W3Nb2 [I4/mmm], on the lattice of W3Mo2 by GGA-PBEsol → average nearest-neighbor distance 2.715 angstrom, average distance from the Nb site to its 8 nearest neighbors 2.741 angstrom
hexagonal WSSe [P-6m2], under biaxial strain of -2.4% in the (0001) plane, other dimensions fixed by PBE+D3(BJ) → average nearest-neighbor distance 2.447 angstrom, shortest W–neighbor distance in the first coordination shell 2.396 angstrom, longest center-to-vertex distance in the W coordination polyhedron 2.516 angstrom
rhombohedral CdTiO₃ [R-3], with the lattice vectors of MgTiO₃ by GGA-PBE → average nearest-neighbor distance 1.900 angstrom, average distance from the Cd site to its 6 nearest neighbors 2.221 angstrom
orthorhombic RuRhCo₂ [Cmmm], under biaxial strain of +1.6% in the (001) plane, other dimensions fixed by GGA-PBEsol → average nearest-neighbor distance 2.575 angstrom, shortest Co–neighbor distance in the first coordination shell 2.575 angstrom, longest center-to-vertex distance in the Co coordination polyhedron 2.626 angstrom
cubic Li₂NaSb [Fm-3m], with the lattice vectors of Li₂NaBi by DFT-LDA → average nearest-neighbor distance 2.944 angstrom, average distance from the Sb site to its 8 nearest neighbors 2.944 angstrom
rhombohedral BiAlO₃ [R3m], under biaxial strain of -3% in the (0001) plane, other dimensions fixed by GGA-PBE → average nearest-neighbor distance 1.942 angstrom, shortest Al–neighbor distance in the first coordination shell 1.851 angstrom, longest center-to-vertex distance in the Al coordination polyhedron 1.947 angstrom
rhombohedral Ta₃W₂C₅ [R-3m], [1-100]–[11-20] shear strain: +3.6% by GGA-PBEsol → average nearest-neighbor distance 2.170 angstrom, shortest C–neighbor distance in the first coordination shell 2.144 angstrom, longest center-to-vertex distance in the C coordination polyhedron 2.243 angstrom
cubic Ge₃N₄ [I-43d], uniaxial strain ∥ [110]: +2.4%, transverse dimensions constant by GGA-PBEsol → average nearest-neighbor distance 1.857 angstrom, shortest N–neighbor distance in the first coordination shell 1.855 angstrom, longest center-to-vertex distance in the N coordination polyhedron 1.871 angstrom
rhombohedral HfSiO₄ [R-3m], under biaxial strain of +1.5% in the (0001) plane, other dimensions fixed by GGA-PBE → average nearest-neighbor distance 1.722 angstrom, shortest O–neighbor distance in the first coordination shell 1.634 angstrom, longest center-to-vertex distance in the O coordination polyhedron 1.956 angstrom
monoclinic Ba₃HfTi₂O₉ [Cm], under biaxial strain of -2.25% in the (001) plane, other dimensions fixed by GGA-PBEsol → average nearest-neighbor distance 2.129 angstrom, shortest Ba–neighbor distance in the first coordination shell 2.791 angstrom, longest center-to-vertex distance in the Ba coordination polyhedron 2.879 angstrom
rhombohedral In₂Ga₂Sb₃P [R3m], under biaxial strain of +2% in the (0001) plane, other dimensions fixed by GGA-PBE → average nearest-neighbor distance 2.692 angstrom, shortest P–neighbor distance in the first coordination shell 2.590 angstrom, longest center-to-vertex distance in the P coordination polyhedron 2.682 angstrom
tetragonal Fe₆CoPt [P4/mmm], uniaxial strain ∥ [110]: -3.6%, transverse dimensions constant by GGA-PBE → average nearest-neighbor distance 2.468 angstrom, shortest Co–neighbor distance in the first coordination shell 2.444 angstrom, longest center-to-vertex distance in the Co coordination polyhedron 2.444 angstrom